{"formula": "Au6Sn2Ge", "sg": "C2/m", "xc": "DFT-r2SCAN", "Au–Ge nearest-neighbor distance [Å]": 2.53, "Au–Sn nearest-neighbor distance [Å]": 2.75}
{"formula": "Ni2PdBi4", "sg": "C2/m, No. 12", "xc": "DFT-r2SCAN", "reflectivity at 450 nm [%]": 57, "reflectivity at 550 nm [%]": 61, "reflectivity at 633 nm [%]": 64, "reflectivity at 650 nm [%]": 65}
{"formula": "AgAlMo2O8", "sg": "C2/c, No. 15", "xc": "DFT-HSE06", "calculated minimum vertical gap between the valence and conduction bands [eV]": 4.38, "calculated SOC-corrected band gap [eV]": 4.31}
{"formula": "beta-Al2Te3", "xc": "r²SCAN+rVV10", "Al–Te nearest-neighbor distance [Å]": 2.55}
{"formula": "YMg5Pt2", "sg": "Immm, No. 71", "xc": "DFT-r2SCAN", "remark": "metallic, and in good metals electrons carry most of the heat", "bulk-to-shear modulus ratio": 2.46, "vl [km s⁻¹]": 4.27, "vt [km s⁻¹]": 2.19, "mean sound velocity vm [km s⁻¹]": 2.45, "ΘD [K]": 266, "minimum phonon thermal conductivity [W/(m K)]": 0.64}
{"formula": "ordered CoGa0.25Al0.75", "sg": "Pmmm, No. 47", "xc": "DFT-r2SCAN", "d ln M/d ln V": 4.56, "inverse volume compressibility [GPa]": 175}
{"formula": "Mn3Rh4Sb", "sg": "I4/mmm", "xc": "DFT-r2SCAN", "average volume of manganese atoms by Bader partitioning [Å^3]": 10.6, "average volume of rhodium atoms by Bader partitioning [Å^3]": 17.4, "average volume of antimony atoms by Bader partitioning [Å^3]": 16.1}
{"formula": "Y5BiTe4", "sg": "Immm", "xc": "r²SCAN+rVV10", "PDOS(EF) of yttrium 4d orbitals per eV per atom of Y": 0.86, "PDOS(EF) of bismuth 6s orbitals per eV per atom of Bi": 0.008, "PDOS(EF) of bismuth 6p orbitals per eV per atom of Bi": 0.11, "PDOS(EF) of tellurium 5s orbitals per eV per atom of Te": 0.008, "PDOS(EF) of tellurium 5p orbitals per eV per atom of Te": 0.078}